| compound | space group | method | remark | result |
|---|---|---|---|---|
| β-CsSiH3 | - | LDA | - | G_H 6.08 GPa; E_Hill 16.05 GPa; ν_VRH 0.319; longitudinal sound speed in the polycrystalline material 2.773 km s⁻¹; aggregate shear-wave velocity V_S 1.429 km s⁻¹ |
| ordered Sn0.25Si0.75O2 | Cmmm, orthorhombic | PBEsol | - | G_H 161.4 GPa; E_Hill 401.4 GPa; ν_VRH 0.244; longitudinal sound speed in the polycrystalline material 9.612 km s⁻¹; aggregate shear-wave velocity V_S 5.595 km s⁻¹ |
| SrLaSi2 | Cmcm | PET-OMAD-S (machine-learned potential) | - | G_H 33.81 GPa; E_Hill 82.37 GPa; ν_VRH 0.218; longitudinal sound speed in the polycrystalline material 4.564 km s⁻¹; aggregate shear-wave velocity V_S 2.741 km s⁻¹; elastic-constant Debye temperature T_D 304.4 K |
| LiBa4AgC2O10 | I-42m, tetragonal | MACE-MPA-0 (machine-learned potential) | - | G_H 24.27 GPa; E_Hill 64.07 GPa; C11 116.7 GPa; C12 40.52 GPa; C13 34.09 GPa; C33 89.24 GPa |
| Mg2LaYPd2Si4 | C222, orthorhombic | PET-OMAD-S (machine-learned potential) | - | G_H 55.45 GPa; E_Hill 140.2 GPa; maximum zone-centre phonon frequency ω_max of the modelled cell 452.5 cm^-1; mixing energy relative to MgLaPdSi2 and MgYPdSi2 in the I-4m2 structure 6.918 meV per atom; ν_VRH 0.264; longitudinal sound speed in the polycrystalline material 5.607 km s⁻¹ |
| ordered In0.25Ga0.25Al0.5P0.75Sb0.25 | Cm, monoclinic | GFN1-xTB (tight binding) | - | G_H 28.21 GPa; E_Hill 74.34 GPa; maximum zone-centre phonon frequency ω_max of the modelled cell 431.2 cm^-1; ν_VRH 0.318; H_V (empirical estimate) 4.259 GPa; longitudinal sound speed in the polycrystalline material 5.123 km s⁻¹ |
| BAl3P3Sb | Pmm2 | PET-MAD-S 1.6 (machine-learned potential) | - | G_H 43.65 GPa; E_Hill 111.5 GPa; ν_VRH 0.277; H_V (empirical estimate) 6.591 GPa; longitudinal sound speed in the polycrystalline material 6.661 km s⁻¹; aggregate shear-wave velocity V_S 3.701 km s⁻¹ |
| AuPSeS | P1, triclinic | MACE-MPA-0+D3(BJ) (machine-learned potential) | - | G_H 16.88 GPa; E_Hill 43.92 GPa; maximum zone-centre phonon frequency ω_max of the modelled cell 560.7 cm^-1; ν_VRH 0.301 |
| Sn2GeSe3 | P3m1 | PBEsol | doubtful | G_H 12.10 GPa; E_Hill 33.55 GPa; C44 8.42 GPa; ν_VRH 0.387; longitudinal sound speed in the polycrystalline material 3.270 km s⁻¹; aggregate shear-wave velocity V_S 1.405 km s⁻¹ |
| CsRb3S2 | P-4m2 | SevenNet-l3i5 (machine-learned potential) | - | G_H 5.63 GPa; E_Hill 14.95 GPa; C11 21.73 GPa; C12 13.70 GPa; C13 7.85 GPa; C33 27.49 GPa |
| Hf4O | Pm-3m, cubic | MACE-MPA-0 (machine-learned potential) | - | G_H 54.47 GPa; E_Hill 144.9 GPa; C11 182.3 GPa; C12 121.5 GPa; C44 80.45 GPa; ν_VRH 0.330 |
| HfTaGaC | P-3m1, trigonal | PET-OMAD-S (machine-learned potential) | - | G_H 98.15 GPa; E_Hill 243.8 GPa; C11 273.1 GPa; C12 86.14 GPa; C13 109.7 GPa; C33 258.5 GPa |
| B2NP | Pmc21, orthorhombic | PET-OMAD-S (machine-learned potential) | - | G_H 200.0 GPa; E_Hill 461.1 GPa; ν_VRH 0.153; H_V (empirical estimate) 30.20 GPa; longitudinal sound speed in the polycrystalline material 12.32 km s⁻¹; aggregate shear-wave velocity V_S 7.888 km s⁻¹ |
| HfZr3N4 | Pmmm | PET-OMAD-S (machine-learned potential) | - | G_H 139.3 GPa; E_Hill 352.0 GPa; ν_VRH 0.263; longitudinal sound speed in the polycrystalline material 6.924 km s⁻¹; aggregate shear-wave velocity V_S 3.927 km s⁻¹; elastic-constant Debye temperature T_D 573.0 K |
| Sr3Cr2O6 | I4/mmm, tetragonal | PBEsol | - | G_H 69.65 GPa; E_Hill 175.2 GPa; C11 226.3 GPa; C12 83.45 GPa; C13 64.86 GPa; C33 207.3 GPa |
| SrCa5Se6 | C2/m, monoclinic | PET-OMat-S (machine-learned potential) | - | G_H 31.05 GPa; E_Hill 76.50 GPa; ν_VRH 0.232; longitudinal sound speed in the polycrystalline material 4.803 km s⁻¹; aggregate shear-wave velocity V_S 2.837 km s⁻¹; elastic-constant Debye temperature T_D 310.7 K |
| BaMnSn | P4/nmm, tetragonal | HSE06 | - | G_H 23.79 GPa; E_Hill 57.81 GPa; maximum zone-centre phonon frequency ω_max of the modelled cell 178.7 cm^-1; highest spin magnetic moment among all atomic sites 4.645 μ_B; ν_VRH 0.215; longitudinal sound speed in the polycrystalline material 3.482 km s⁻¹ |
| TiCuB | Cmcm, orthorhombic | MACE-MPA-0 (machine-learned potential) | - | G_H 89.09 GPa; E_Hill 227.2 GPa; ν_VRH 0.275; longitudinal sound speed in the polycrystalline material 6.807 km s⁻¹; aggregate shear-wave velocity V_S 3.793 km s⁻¹; elastic-constant Debye temperature T_D 566.7 K |
| W3Nb | Pmm2, orthorhombic | PBEsol | - | G_H 97.06 GPa; E_Hill 260.8 GPa; ν_VRH 0.344; longitudinal sound speed in the polycrystalline material 4.994 km s⁻¹; aggregate shear-wave velocity V_S 2.438 km s⁻¹; elastic-constant Debye temperature T_D 321.0 K |
| ZrPtGe | P63mc, hexagonal | PET-OMat-S (machine-learned potential) | - | G_H 57.51 GPa; E_Hill 151.6 GPa; energy per atom referenced to the F-43m structure 65.06 meV per atom; ν_VRH 0.318; longitudinal sound speed in the polycrystalline material 4.444 km s⁻¹; aggregate shear-wave velocity V_S 2.295 km s⁻¹ |
| ordered InSiTe1.5S1.5 | Cm, monoclinic | HSE06+D3(BJ) | - | G_H 21.29 GPa; E_Hill 53.58 GPa; maximum zone-centre phonon frequency ω_max of the modelled cell 557.8 cm^-1; mixing energy relative to InSiTe3 and InSiS3 in the P-31m structure 21.50 meV per atom; ν_VRH 0.258 |
| Hg4Zn4Se7S | P1 | Stillinger-Weber (force field) | - | G_H 23.49 GPa; E_Hill 62.41 GPa; maximum zone-centre phonon frequency ω_max of the modelled cell 418.0 cm^-1; mixing energy relative to HgZnS2 and HgZnSe2 in the Pna21 structure 1.200 meV per atom; ν_VRH 0.329; longitudinal sound speed in the polycrystalline material 3.663 km s⁻¹ |
| InGa4As2P3 | R3m | GFN1-xTB (tight binding) | - | G_H 33.60 GPa; E_Hill 86.24 GPa; C11 114.8 GPa; C12 43.55 GPa; C13 37.72 GPa; C33 129.8 GPa |
| GaAlO3 | R3c, rhombohedral | r2SCAN | - | G_H 134.1 GPa; E_Hill 340.4 GPa; C11 460.3 GPa; C12 176.7 GPa; C13 128.9 GPa |
| CaRhP | P63/mmc | PET-OMat-S (machine-learned potential) | - | G_H 43.72 GPa; E_Hill 113.7 GPa; C11 202.7 GPa; C12 117.4 GPa; C13 24.12 GPa; C33 153.4 GPa |
| ordered Sn0.125Ge0.125Si0.75 | P-42m, tetragonal | PBEsol | - | G_H 50.66 GPa; E_Hill 125.7 GPa; C11 132.0 GPa; C12 55.95 GPa; C13 55.22 GPa; C33 131.1 GPa |
| KTaSe2 | P-6m2, hexagonal | PET-OMat-S+D3(BJ) (machine-learned potential) | - | G_H 45.76 GPa; E_Hill 113.1 GPa; C11 139.8 GPa; C12 48.63 GPa; C13 33.87 GPa; C33 132.6 GPa |
| CsZnI3 | Cmc21, orthorhombic | LDA | - | G_H 6.63 GPa; E_Hill 17.05 GPa; ν_VRH 0.287; longitudinal sound speed in the polycrystalline material 2.131 km s⁻¹; aggregate shear-wave velocity V_S 1.165 km s⁻¹ |
| Bi3AsTe6 | R3m, rhombohedral | MACE-MPA-0+D3(BJ) (machine-learned potential) | - | G_H 18.93 GPa; E_Hill 49.37 GPa; C11 72.59 GPa; C12 24.79 GPa; C13 32.84 GPa; C33 53.54 GPa |
| BNbO4 | F-43m, cubic | SOGGA11 | - | G_H 36.31 GPa; E_Hill 99.91 GPa; C11 165.7 GPa; C12 118.2 GPa; C44 48.32 GPa |
| Sc3Pb | P63/mmc | HSE06 | - | G_H 34.14 GPa; E_Hill 87.59 GPa; C11 99.42 GPa; C12 52.64 GPa; C13 46.60 GPa; C33 115.4 GPa |
| ordered Cd0.5Hg0.5Se0.25Te0.75 | Pmm2, orthorhombic | PET-OMat-S (machine-learned potential) | - | G_H 13.55 GPa; E_Hill 36.06 GPa; ν_VRH 0.331; longitudinal sound speed in the polycrystalline material 2.880 km s⁻¹; aggregate shear-wave velocity V_S 1.450 km s⁻¹; elastic-constant Debye temperature T_D 147.9 K |